{"compound": "PtCoO₂", "space_group": "R3̄m", "system": "at 15 GPa", "method": "LDA", "N(E) within ~0.2 eV of E_F [states/eV per atom]": 0.156, "⟨v_F⟩ [10⁵ m/s]": 6.629}
{"compound": "ThSi2-type YSi2", "space_group": "I41/amd", "system": "-3% uniaxial strain along [100]", "method": "r2SCAN+D3(BJ)-ATM+SOC", "N(E) within ~0.2 eV of E_F [states/eV per atom]": 0.357, "uniaxial stress (tension positive) [GPa]": -2.282}
{"compound": "YCuP", "space_group": "P6̄2m", "system": "in the YRuP lattice", "method": "HSE06", "N(E) within ~0.2 eV of E_F [states/eV per atom]": 0.701}
{"compound": "Pt₅Ag", "space_group": "Cmmm", "method": "r²SCAN", "N(E) within ~0.2 eV of E_F [states/eV per atom]": 1.026}
{"compound": "Y₂ScZn", "space_group": "P4mm", "method": "r²SCAN", "N(E) within ~0.2 eV of E_F [states/eV per atom]": 1.103, "⟨v_F⟩ [10⁵ m/s]": 2.095, "orientationally averaged unscreened plasma frequency [eV]": 2.362, "Drude plasma frequency for light polarized in the basal plane [eV]": 2.604, "ħω_p,c [eV]": 1.781, "product of resistivity and electron mean free path, averaged over directions [10⁻¹⁶ Ω m²]": 25.31}
{"compound": "ScZr2PdCu2Al3", "space_group": "Amm2", "method": "SCAN+rVV10", "N(E) within ~0.2 eV of E_F [states/eV per atom]": 0.633}
{"compound": "TiNbVW", "space_group": "F-43m", "system": "at 1.5 GPa", "method": "PBEsol", "N(E) within ~0.2 eV of E_F [states/eV per atom]": 1.614, "⟨v_F⟩ [10⁵ m/s]": 3.952}
{"compound": "Ni₆InSb", "space_group": "P6̄m2", "method": "r²SCAN", "N(E) within ~0.2 eV of E_F [states/eV per atom]": 0.659}
{"compound": "Cd₄LaY", "space_group": "F4̄3m", "system": "in the Mg₄LaY lattice", "method": "mBEEF", "N(E) within ~0.2 eV of E_F [states/eV per atom]": 0.740}
{"compound": "HfZrMoCo", "space_group": "P4mm", "system": "in the HfZrMoRh lattice", "method": "r²SCAN", "N(E) within ~0.2 eV of E_F [states/eV per atom]": 0.874, "⟨v_F⟩ [10⁵ m/s]": 3.817, "spin polarization near the Fermi level [%]": -4.65, "largest atomic spin magnetic moment [μB]": 1.328}
{"compound": "La₄As", "space_group": "Pm3̄m", "method": "r²SCAN", "N(E) within ~0.2 eV of E_F [states/eV per atom]": 1.857}
{"compound": "Zn3Sc2Os", "space_group": "P4/mmm", "method": "vdW-DF3-opt1", "remark": "doubtful", "N(E) within ~0.2 eV of E_F [states/eV per atom]": 0.364}
{"compound": "NiCu₂Sn₂", "space_group": "P6̄m2", "method": "PBEsol", "N(E) within ~0.2 eV of E_F [states/eV per atom]": 0.262}
{"compound": "MgPtPd2", "space_group": "P4/mmm", "system": "+2% biaxial strain in the (001) plane", "method": "HSE06", "N(E) within ~0.2 eV of E_F [states/eV per atom]": 0.581, "⟨v_F⟩ [10⁵ m/s]": 5.393, "strain energy [meV per atom]": 3.528, "⟨σ_∥⟩ (tension positive) [GPa]": 1.772}
{"compound": "TiV₂Ga₃", "space_group": "Cmmm", "system": "+1.2% axial strain in the [010] direction", "method": "r2SCAN+SOC", "N(E) within ~0.2 eV of E_F [states/eV per atom]": 0.484, "strain energy [meV per atom]": 0.678, "uniaxial stress (tension positive) [GPa]": 1.364}
{"compound": "Y3SiC", "space_group": "Pm-3m", "method": "PBEsol", "N(E) within ~0.2 eV of E_F [states/eV per atom]": 0.409, "isotropic shear modulus μ (Hill approximation) [GPa]": 68.58, "VRH Young's modulus [GPa]": 164.6, "elastic modulus C11 [GPa]": 212.6, "elastic modulus C12 [GPa]": 30.93, "elastic modulus C44 [GPa]": 56.74}